DFT results

Cu₃In [I4/mmm], (100) slab, thickness t = 7.6 Å by r²SCAN+SOC (remark: doubtful) → mean density of states in a window of roughly ±0.2 eV centred on E_F 0.311 states/eV per atom
Rb₂PbO₃ [Pnma], (110) slab, thickness t = 7.9 Å by GGA-PBEsol → E_vac − E_CBM 2.7 eV
Ge6Sn3SiC6 [Pm] by r²SCAN (remark: doubtful: the gap is so narrow that the bands may be crossed or inverted) → calculated energy gap 0.1 eV
Hf2ZrSnSe8 [P3m1], Al substituting for Sn, 1 in 4 by PET-OMat-S+D3(BJ) (machine-learned potential) → substitution energy -0.5 eV
SrScSn [P4/nmm], (100) slab, thickness t = 7.2 Å by HSE (remark: doubtful: it includes the strain energy of another functional's geometry) → γ_surf 0.9 J/m2
Co3TlInO8 [Cm] by r²SCAN+rVV10 → mean atomic volume 11 A^3/atom
WInO₄ [Cmmm], (010) slab, thickness t = 10.5 Å by r²SCAN → γ_surf 0.9 J/m2
LaNiCuAl₂ [P4/nmm] by SevenNet-0 (machine-learned potential) → B_0 87 GPa
CdSnAsSb [Cc], (010) slab, thickness t = 4.5 Å by HSEsol → E_vac − E_CBM 4.1 eV
Cd3HgS2Se2 [R3m], In substituting for Hg, 1 in 4 by HSE (remark: doubtful) → substitution energy -0.3 eV
Ti₆ZnGa [P4/mmm], neutral Zn on the Ti site (Zn_Ti) (next to 4 Ga and 8 Ti), 32-atom simulation cell, with respect to the elemental phases by GGA-PBEsol → energy of formation 0.3 eV
Ti₂TaRu₆Al₃ [P3̄m1], (101̄0) slab, thickness t = 11.1 Å by HSE (remark: doubtful: it includes the strain energy of another functional's geometry) → γ_surf 2.9 J/m2
LaRu₂Ga₃ [P6/mmm], Ge substituting for Ga (Ge_Ga), 1 out of 18 by SCAN+rVV10 → mean density of states in a window of roughly ±0.4 eV centred on E_F 0.759 states/eV per atom
Mg₂Cd₂S₃Se [Cm], neutral vacant Mg site (Vac_Mg) (next to 3 S and 1 Se), 32-atom supercell by r²SCAN+rVV10 → total spin magnetic moment of the cell 2 Bohr magnetons, maximum spin magnetic moment on a single atom 0.320 Bohr magnetons
KCd₂F₅ [Immm] by HISS → calculated smallest valence-to-conduction band gap at the same k-point 6.997 eV
Hf₃Cr₃As₂P [P6̄] by MACE-MPA-0 (machine-learned potential) (remark: doubtful: it relaxed to a cell whose proportions differ from the given one's by over 8%) → formation enthalpy -0.7 eV per atom
La2Zr2GeO9 [C2/m], S substituting for O (site 7 of 7), 1 in 18 by HSE (remark: doubtful: it includes the strain energy of another functional's geometry) → substitution energy 2.9 eV
Ag₁₂Zn₃Sn [P4/mmm], neutral Ar interstitial (Arᵢ), 32-atom simulation cell, with respect to the elemental phases by GGA-PBEsol → energy of formation 5.9 eV
AgCl [P4₂/mnm], (100) slab, thickness t = 10.6 Å by PBEsol+D3(BJ) → valence band maximum below the vacuum level 6.1 eV; vs measured: AgCl (Fm-3m): ionisation energy 6 eV (photoemission threshold)
TiIrZn2 [F-43m] by r²SCAN+SOC → calculated energy gap 0.0 eV
AuAgSb [F4̄3m], (110) slab, thickness t = 4.5 Å by r²SCAN → mean density of states in a window of roughly ±0.2 eV centred on E_F 0.505 states/eV per atom
IrPd₃As₈ [R3̄], (0001) slab, thickness t = 3.5 Å by HISS (remark: doubtful: it includes the strain energy of another functional's geometry) → γ_surf 0.9 J/m2
MgRh4Se8 [F-43m], (001) surface, 10.4 Å film by r²SCAN → calculated energy gap 0.0 eV
Mg₂TiIn₃S₈ [R3̄m], Al substituting for Mg (Al_Mg), 1 out of 4 by WC → mean density of states in a window of roughly ±0.4 eV centred on E_F 0.276 states/eV per atom, spin polarization near the Fermi level 64.71 %, total spin magnetic moment of the cell 2.586 Bohr magnetons, maximum spin magnetic moment on a single atom 1.019 Bohr magnetons
B6P2AsSb3 [P3m1], neutral Sb vacancy (site 1 of 3), 48-atom cell by GGA-PBEsol (remark: doubtful: the moment doesn't fit the electron count, so bands are partly filled on this k-mesh) → calculated energy gap between occupied and unoccupied states 0.000 eV
V4AgTe8 [I-4m2], Se substituting for Te (4-fold site), 1 in 16 by HSE (remark: doubtful: the cells may differ in a second way, such as a distortion that only some of them made, so their differences needn't come from the stated change) → substitution energy -0.5 eV
Pd₃Au₃InSb [Pm] by MACE-MPA-0 (machine-learned potential) → modulus of rigidity (Hill average) 18.22 GPa, isotropic Young's modulus in the Voigt–Reuss–Hill (VRH) scheme 51.83 GPa, maximum phonon frequency at Γ (simulation cell) 141.9 cm^-1, ΔE_mix vs. P6̄m2 Pd₆InSb and P6̄m2 Au₆InSb -33.57 meV atom⁻¹, Poisson's ratio (Hill) 0.422, v_L (polycrystal) 3.201 km s⁻¹
CrGaSe3 [Cmc21] by PBEsol+DMFT → calculated energy gap 1.0 eV
Li17CoO18 [Cm], close pair by r²SCAN+rVV10 → total spin magnetic moment of the cell 4 Bohr magnetons, maximum spin magnetic moment on a single atom 1.760 Bohr magnetons
CsRbSn₂O₃ [R3̄m], neutral vacant Sn site (Vac_Sn), 28-atom simulation cell, with respect to the elemental phases by r²SCAN+D3(BJ) → energy of formation 4.7 eV
Ba₆IrPt [R3̄], (112̄0) slab, thickness t = 7.6 Å by GGA-PBEsol → calculated energy gap 0.0 eV
C40 TaSi2 [P6422], (11-20) surface, 3.2 Å film by HSEsol (remark: doubtful: it includes the strain energy of another functional's geometry) → γ_surf 2.4 J/m2